Simulation summary

PdAl (P213) | MACE-MPA-0 (machine-learned potential) | average volume per atom: 14.6 Å³ per atom